First-principles data

hexagonal strontia [P6$_3$/mmc], ε$_{biax}$ = -2% in the (11-20) plane by DFT (LDA) -> hole mass (harmonic mean over directions) 0.754 m_e, energy relative to the unstrained cell 8.599 meV/atom, mean in-plane stress, positive in tension -4.203 GPa
CdBe4S2Se3 [Imm2] by DFT-PBEsol (remark: doubtful) -> hole mass (harmonic mean over directions) 0.514 m_e
triclinic C$_2$Cl$_{16}$Si$_6$ [P-1], at 1.5 GPa by HSE06+D3 (remark: doubtful) -> hole mass (harmonic mean over directions) 3.364 m_e
monoclinic C$_{20}$H$_8$S$_2$ [P2$_1$/c] by HSE06+D3 (remark: doubtful) -> hole mass (harmonic mean over directions) 2.882 m_e